Computed values

We ran r2SCAN on C on O's site next to La on Zr's site in HfZrO4 (space group Pc) (polar orthorhombic phase, Hf and Zr in alternate (001) planes, charge +1, on the O site with 2 Hf at 2.13 to 2.25 Å and 2 Zr at 2.13 to 2.26 Å) and found that its Bader atomic charge at a single Zr site (distance to defect centre: 2.7 Å) is 2.61 e, its Bader atomic charge at a single Hf site (distance to defect centre: 2.8 Å) is 2.56 e, its Bader atomic charge at a single O site (distance to defect centre: 3.2 Å) is -1.34 e, its mean QTAIM charge q(O) of 2 atoms 3.3 Å from the centre of the defect is -1.32 e, its Bader atomic charge at a single O site (distance to defect centre: 3.8 Å) is -1.30 e and its Bader atomic charge at a single O site (distance to defect centre: 4.2 Å) is -1.32 e.